Computed values

| Formula | Case | Functional | B(center)–O(ligand) distance [Å] | O–B–O interatomic angle [deg] |
|---|---|---|---|---|
| gaseous B(OiPr)3 | name: triisopropoxyborane | ωB97X-D3(BJ) | 1.369 | 120 |